Simulation summary

crystal & case & functional & remark & result \\
\hline
amorphous SiO2 with 4.1 OH per nm² & reaction O-H* + PH2(tBu) → O-PH(tBu)* + H2 (PH2(tBu) = (tert-butyl)phosphine), 1.45 nm² cell & rev-vdW-DF2//r²SCAN+rVV10 & r2SCAN+rVV10 missed its lab check on barriers; one patch of a glass that a learned potential made; the slab has a lower form & activation barrier (from the adsorbed state) 2.65 eV; transition-state energy (relative to the separated reactants) 1.84 eV \\
amorphous HfO2 with 6.7×10¹⁴ OH/cm² & reaction O-H* + EtI → O-C2H5* + HI (EtI = iodoethane), 1.19 nm² surface unit cell & ωB97M-V//r²SCAN+rVV10 & r2SCAN+rVV10 missed its lab check on barriers; one patch of a glass that a learned potential made; the saddle may be that of another motion & activation barrier (from the adsorbed state) 1.26 eV; transition-state energy (relative to the separated reactants) 0.34 eV; largest barrier from a minimum on the path itself 1.32 eV \\